formula, system, theory, remark, mixing enthalpy ΔH_mix with respect to Sc₄SeTe₅ and Sc₄SeS₅ in the same 2D structure [meV atom⁻¹]
Sc₄SeTe₂S₃, nanosheet, LDA, doubtful: it includes the strain energy of another functional's geometry, 38.79